Calculated properties

HISS run on monoclinic ZrO2 (P21/c), interstitial N, net spin 0 μB at charge +1 and 1 μB at charge 0, in a metastable form at charge +1 (remark: a lower electronic state was found; one charge is never the lowest (negative U); such values missed their lab check) finished: vertical defect-to-conduction-band transition energy, initial charge 0 = 5.50 eV
DD-r2SCAN run on anatase titania (I41/amd), Zn replacing Ti, M_tot = 2 μ_B at q = +2, M_tot = 1 μ_B at q = +1 (remark: the same atoms are lower as another defect; the host also self-traps holes; such values missed their lab check) finished: E_opt (vertical), hole photoionization to the valence band from charge +2 = 2.25 eV
HISS run on monoclinic gallia, Na replacing Ga, 6-coordinate Ga site, mean Ga–O bond length 2.00 Å, spin-only moments 2 μB (charge +2) and 1 μB (charge +1) (remark: the host also self-traps holes; such values missed their lab check) finished: E_opt (vertical), hole photoionization to the valence band from charge +2 = 2.47 eV
r2SCAN run on monoclinic hafnium dioxide (P21/c), C-vacancy pair (C_O–Va_O), O sites: CN = 4 to Hf, d_avg = 2.20 Å, and CN = 3 to Hf, d_avg = 2.08 Å, M = 0 μB (q = +2), 1 μB (q = +1), metastable at q = +2 (remark: one charge is never the lowest (negative U); a lower electronic state was found; the host also self-traps holes; such energies were too low in their lab check) finished: E_opt (vertical), hole photoionization to the valence band from charge +2 = 4.16 eV
DD-r2SCAN run on HZO (Pc), Fe replacing Hf, M_tot = 4 μ_B at q = +2, M_tot = 5 μ_B at q = +1, metastable state at q = +1 (remark: the same atoms are lower as another defect; a lower electronic state was found; the host also self-traps holes; such values missed their lab check) finished: E_opt (vertical), hole photoionization to the valence band from charge +2 = 2.14 eV
r2SCAN run on α-gallium(III) nitride, P-Ga pair (P_N–Ga_i), M_tot = 0 μ_B at q = +3, M_tot = 1 μ_B at q = +2, metastable state at q = +2 (remark: one charge is never the lowest (negative U); such energies were too low in their lab check) finished: vertical defect-to-conduction-band transition energy, initial charge +2 = 1.40 eV, vertical emission energy for radiative hole capture at charge state +2 = 0.96 eV
HSE06 run on A-type lanthanum(III) oxide, O interstitial, M_tot = 0 μ_B at q = 0, M_tot = 1 μ_B at q = -1, metastable state at q = -1 (remark: one charge is never the lowest (negative U); such energies were too low in their lab check) finished: vertical defect-to-conduction-band transition energy, initial charge -1 = 1.30 eV
r2SCAN run on tetragonal SrTiO3 (I4/mcm), Mo on Ti's site, net spin 1 μB at charge +1 and 2 μB at charge 0 (remark: depends on the cell's size; may include a distortion of the host itself; such energies were too low in their lab check) finished: vertical defect-to-conduction-band transition energy, initial charge 0 = 0.82 eV, vertical emission energy for radiative hole capture at charge state 0 = 1.48 eV
r2SCAN run on 4H-silicon carbide, As-Cl pair (As_Si–Cl_C), C(h) and Si(h) sites, M = 0 μB (q = 0) and 1 μB (q = -1) (remark: a lower electronic state was found; depends on the cell's size; one charge would lose its carrier to a band; such energies were too low in their lab check) finished: vertical defect-to-conduction-band transition energy, initial charge -1 = 0.55 eV, vertical emission energy for radiative hole capture at charge state -1 = 2.06 eV
DD-r2SCAN run on cubic yttrium(III) oxide (Ia-3), Fe replacing Y, 6-coordinate Y site, mean Y–O bond length 2.28 Å, spin-only moments 3 μB (charge +2) and 4 μB (charge +1) (remark: the host also self-traps holes; such values missed their lab check) finished: E_opt (vertical), hole photoionization to the valence band from charge +2 = 2.19 eV
HISS run on cubic indium sesquioxide, Hf-vacancy pair (Hf_In–Va_O), 6-coordinate In site, mean In–O bond length 2.19 Å, spin-only moments 1 μB (charge +2) and 0 μB (charge +1) (remark: the pair isn't bound at some charges; such values missed their lab check) finished: vertical defect-to-conduction-band transition energy, initial charge +1 = 1.54 eV
DD-r2SCAN run on beta-Si3N4 (P63/m), O on N's site next to interstitial H, on the N site with 3 Si neighbours at a mean 1.73 Å, net spin 1 μB at charge -1 and 0 μB at charge -2, in a metastable form at charge -2 (remark: one charge is never the lowest (negative U); a lower electronic state was found; the pair isn't bound at some charges; such values missed their lab check) finished: vertical defect-to-conduction-band transition energy, initial charge -2 = 3.03 eV, vertical emission energy for radiative hole capture at charge state -2 = 3.92 eV
HSE06 run on rhombohedral LaAlO3 (R-3c), Sn on Al's site, net spin 1 μB at charge 0 and 0 μB at charge -1 (remark: one charge is never the lowest (negative U); such energies were too low in their lab check) finished: vertical defect-to-conduction-band transition energy, initial charge -1 = 2.25 eV, vertical emission energy for radiative hole capture at charge state -1 = 3.21 eV